First-principles data

sapphire (Al₂O₃), O vacancy, charge -1, spin 1/2, about C1 symmetry, nucleus: O with 4 Al at 1.84 to 2.04 Å, 2.04 Å from the atom with the most spin | r2SCAN on HSE06 geometries (remark: this charge is never the stable one) | C_Q(¹⁷O) 2.60 MHz | N↑ − N↓ in the atom's Voronoi cell 0.047 electrons
α-quartz SiO2 [P3221], C on O's site next to interstitial F, charge 0, spin 1/2, about C1 symmetry, nucleus: O with 2 Si at 1.61 Å, 2.86 Å from the atom with the most spin | r2SCAN on HSE06 geometries | C_Q(¹⁷O) -4.80 MHz | N↑ − N↓ in the atom's Voronoi cell 0.020 electrons
monoclinic HfO₂, P at the O position, charge 0, spin 1/2, on the O site with 3 Hf at a mean 2.08 Å, about C1 symmetry, nucleus: O with 4 Hf at 2.16 to 2.24 Å, 2.76 Å from the atom with the most spin | r2SCAN on HSE06 geometries (remark: this charge is never the stable one) | C_Q(¹⁷O) -0.54 MHz | N↑ − N↓ in the atom's Voronoi cell 0.077 electrons
monoclinic ZrO₂ [P2₁/c, No. 14], N at the O position, charge 0, spin 1/2, on the O site with 3 Zr at a mean 2.09 Å, about C1 symmetry, nucleus: O with 3 Zr at 2.04 to 2.17 Å, 2.79 Å from the atom with the most spin | PBEsol on HSE06 geometries (remark: this charge is never the stable one; the sign means little, as η is near 1) | C_Q(¹⁷O) -0.94 MHz